Task: estimate the r2SCAN+rVV10 result for C₁₂H₁₄N₄O₄Zn (C2/c).
Answer: elastic constant (C44) 4.1 GPa, elastic constant (C55) 6.5 GPa, elastic constant (C66) 4.0 GPa, elastic constant (C15) -1.3 GPa, elastic constant (C25) 0.1 GPa and elastic constant (C35) -1.1 GPa

Q: What does HSE06 hybrid DFT give for CaPd3Sn2 (P6/mmm)?
A: The theoretical band gap is 0.00 eV.

Task: estimate the r2SCAN shifted to the HSE06 gap result for beta-UO₂(SO₄).
Answer: refractive index at 589 nm (at 4° from a) 1.77, refractive index at 589 nm (nearly perpendicular to the ab plane) 1.79 and refractive index at 589 nm (along b) 1.83

Q: What does r2SCAN meta-GGA give for Ba4Pt3Ga (Pmm2)?
A: The states at the Fermi level is 0.49 per eV per atom.

Q: What does r2SCAN meta-GGA give for Pb₂CuPuS₅ (Cmc2₁)?
A: The field gradient Vzz (Cu) is 2.02 ×10²¹ V/m², the field gradient's asymmetry (Cu) is 0.78, the quadrupole coupling size (Cu) is 10.7 MHz and the highest NQR line (Cu) is 5.89 MHz.

Task: estimate the r2SCAN meta-GGA result for Pd₆PtGe₂ (R3̄m) (remark: elastically unstable).
Answer: density 11.7 g/cm³

Q: What does r2SCAN+U give for CsCrSnF₆ (Cm)?
A: The magnetisation is 0.21 T.

Task: estimate the r2SCAN meta-GGA result for CuPdSe₂ (Pmna).
Answer: mean Bader basin volume (Cu) 15.3 Å³, mean Bader basin volume (Pd) 21.7 Å³ and mean Bader basin volume (Se) 24.3 Å³

Task: estimate the r2SCAN+U result for NpNbO₄ (C2/c).
Answer: net magnetic moment 0.00 μB/atom

Task: estimate the r2SCAN meta-GGA result for Sr2InIO6 (C2/m).
Answer: electrons per atom (filled shells, In 5s) 0.5, band centre from the valence band top (filled shells, In 5s) -6.48 eV, electrons per atom (filled shells, In 5p) 0.7, band centre from the valence band top (filled shells, In 5p) -4.82 eV, electrons per atom (filled shells, I 5p) 2.0 and band centre from the valence band top (filled shells, I 5p) -7.25 eV

Q: What does r2SCAN+U give for CrZrO₄ (P1)?
A: The Curie temperature is 23 K, the mean field temperature is 52 K, the Curie Weiss temperature is 50 K, the magnon bandwidth is 36 meV, the spin wave stiffness is 17 meV Å² and the exchange stiffness is 0.21 pJ/m.

Task: estimate the r2SCAN+U result for Sr3LaMn2W2O12 (P21).
Answer: electrons per atom (filled shells, W 5d) 3.1, band centre from the valence band top (filled shells, W 5d) -6.33 eV, electrons per atom (filled shells, O 2p) 5.1 and band centre from the valence band top (filled shells, O 2p) -4.73 eV

Task: estimate the r2SCAN meta-GGA result for Y₅RuAu₂ (Pbam).
Answer: elastic constant (C11) 77.5 GPa, elastic constant (C12) 53.9 GPa, elastic constant (C13) 70.5 GPa, elastic constant (C22) 109 GPa, elastic constant (C23) 62.3 GPa and elastic constant (C33) 110 GPa

Task: estimate the HSE06 hybrid DFT result for ZnAs₄ (P2₁/c).
Answer: theoretical band gap 0.00 eV

Task: estimate the r2SCAN meta-GGA result for Sr3AuGa (C2/m).
Answer: resistivity times mean free path along worst axis 38.6 ×10⁻¹⁶ Ω m² and spin polarisation of current -2 %

Q: What does r2SCAN meta-GGA give for Ga₉As₈N (P31m)?
A: The nearest neighbours (Ga–N) is 2.05 Å and the nearest neighbours (Ga–As) is 2.40 Å.

Q: What does HSE06 hybrid DFT give for Sr3Cr2TiO9 (C2)?
A: The theoretical band gap is 2.27 eV.

Q: What does r2SCAN meta-GGA give for NaSr3RuO6 (R-3c)?
A: The field gradient Vzz (O) is 6.27 ×10²¹ V/m², the field gradient's asymmetry (O) is 0.13, the quadrupole coupling size (O) is 3.88 MHz and the highest NQR line (O) is 1.16 MHz.

Q: What does r2SCAN+rVV10 shifted to the HSE06 gap give for SrSn₃S₄ (Pm)?
A: The refractive index at long wavelengths is 3.31, the electronic permittivity is 10.9, the refractive index at 589 nm is 4.04, the birefringence at long wavelengths is 0.298, the birefringence at 589 nm is 0.778 and the onset of direct absorption at 1 per μm is 1.16 eV.

Task: estimate the r2SCAN+rVV10 result for Sr₄OBr₆ (P6₃mc).
Answer: elastic constant (C11) 59.9 GPa, elastic constant (C12) 27.4 GPa, elastic constant (C13) 23.5 GPa, elastic constant (C33) 54.8 GPa and elastic constant (C44) 14.1 GPa

Task: estimate the r2SCAN+rVV10 result for AgPS4 (P-1).
Answer: distance to the next valence band 0.39 eV

Q: What does r2SCAN meta-GGA give for Nb3W3Mo2 (Immm)?
A: The nearest neighbours (Nb–Mo) is 2.76 Å, the nearest neighbours (W–Mo) is 2.76 Å, the nearest neighbours (W–W) is 2.78 Å and the nearest neighbours (Nb–Nb) is 2.79 Å.

Task: estimate the r2SCAN+rVV10 result for TaAu3Po4 (P-43m).
Answer: volume 31.4 Å³/atom

Q: What does r2SCAN meta-GGA give for Sr2PdGa5 (Cmcm)?
A: The field gradient Vzz (Pd) is 15.9 ×10²¹ V/m², the field gradient's asymmetry (Pd) is 0.23, the quadrupole coupling size (Pd) is 253 MHz and the highest NQR line (Pd) is 75.2 MHz.

Q: What does r2SCAN+rVV10 give for PbSn₃Se₄ (Cmmm)?
A: The states at the Fermi level per eV per atom of its element (Pb 6s) is 0.002, the states at the Fermi level per eV per atom of its element (Pb 6p) is 0.007, the states at the Fermi level per eV per atom of its element (Sn 5s) is 0.004, the states at the Fermi level per eV per atom of its element (Sn 5p) is 0.014 and the states at the Fermi level per eV per atom of its element (Se 4p) is 0.006.

Q: What does r2SCAN meta-GGA give for CuInZrS3 (Cmcm)?
A: The electrons per atom (filled shells, S 3p) is 4.7 and the band centre from the valence band top (filled shells, S 3p) is -3.57 eV.

Q: What does r2SCAN+U give for kotoite-type Mn₃(BO₃)₂?
A: The bulk over shear modulus is 2.48, the longitudinal sound speed is 7.08 km/s, the transverse sound speed is 3.63 km/s, the mean sound speed is 4.06 km/s, the Debye temperature is 553 K and the minimum lattice thermal conductivity is 1.7 W/(m K).

Q: What does r2SCAN+rVV10 give for Nd3S2Br5 (Pnma)?
A: The nearest neighbours (Nd–S) is 2.79 Å and the nearest neighbours (Nd–Br) is 2.97 Å.

Task: estimate the r2SCAN meta-GGA result for Ta₄C₂PS (P6̄m2).
Answer: interband ε2 (0.5 eV) 38, interband ε2 (0.75 eV) 44, interband ε2 (1 eV) 64, interband ε2 (1.25 eV) 46, interband ε2 (1.5 eV) 31 and interband ε2 (2 eV) 14

Q: What does r2SCAN meta-GGA give for TmMo6Se8 (R-3)?
A: The elastic constant (C11) is 111 GPa, the elastic constant (C12) is 49.5 GPa, the elastic constant (C13) is 59.9 GPa, the elastic constant (C33) is 213 GPa, the elastic constant (C44) is 47.6 GPa and the elastic constant (C14) is 14.7 GPa.

Q: What does r2SCAN+rVV10 give for La2YScTe4 (P2/m)?
A: The mean Bader charge (La) is 1.43 e, the mean Bader charge (Y) is 1.67 e, the mean Bader charge (Sc) is 1.54 e and the mean Bader charge (Te) is -1.52 e.

Q: What does r2SCAN meta-GGA give for HfPd₅Sn (P4/mmm)?
A: The states at Fermi level with spin-orbit coupling is 0.20 per eV per atom.